Computed values

PbMg4S3Se2 (I4mm)
functional: PET-OMAD-S (machine-learned potential)
remark: without LO-TO splitting
ω_max(Γ): 342 cm⁻¹

Sc3Au2Ga (P4/mmm)
functional: DFT (PBEsol)
remark: without LO-TO splitting
ω_max(Γ): 233 cm⁻¹

Cs2BaPb2Te4 (C2/m)
functional: MACE-MPA-0+D3(BJ) (machine-learned potential)
remark: without LO-TO splitting
ω_max(Γ): 131 cm⁻¹

ScZrBi (P4/nmm)
functional: PET-OMat-S (machine-learned potential)
remark: without LO-TO splitting
ω_max(Γ): 204 cm⁻¹